reaction SiH3N(CH3)2* → SiH2N(CH3)2* + H* on Si-terminated MnP-type RhSi(011) (axes b < a < c) precovered with 3.8 CH2CHCH2 per nm², 1.58 nm² cell / optB88-vdW//rev-vdW-DF2 (remark: the same calculation in rev-vdW-DF2 missed its lab check on clean surfaces' barriers; the layer rearranges into a higher form than its reference, and a lower one may exist; an adsorbed state may be short-lived; it may split as it lands; the layer has a lower arrangement that the search missed) / reaction barrier measured from the adsorbed reactant 0.02 eV
Co (P6₃/mmc), in tension along [0001], other stresses relaxed / PBEsol (remark: past the first instability in PBEsol) / deformation energy ΔE at 27.5% strain in tension 514.7 meV per atom / deformation energy ΔE at 30% strain in tension 576.2 meV per atom / deformation energy ΔE at 32.5% strain in tension 637.0 meV per atom / deformation energy ΔE at 35% strain in tension 696.8 meV per atom